DFT results

At the HSE06 level, the Ge adatom defect in free-standing monolayer h-BN (remark: the conduction band edge is a weakly bound state; such values missed their lab check) shows a transition level below conduction band (+2/+1) of 6.97 eV, a transition level below conduction band (+1/0) of 4.45 eV and a transition level below conduction band (0/-1) of 0.70 eV.